First-principles data

crystal  symmetry  system  functional  lattice constant a [Å]  lattice constant b [Å]  lattice constant c [Å]  density [g/cm³]  mean distance to the nearest neighbour [Å]  shortest distance from Sn to its first shell of neighbours [Å]
O5 Sn1 W1  Pm, no. 6  -2.4% uniaxial strain along [100]  GGA-PBEsol  3.703  3.778  6.749  6.768  1.902  1.963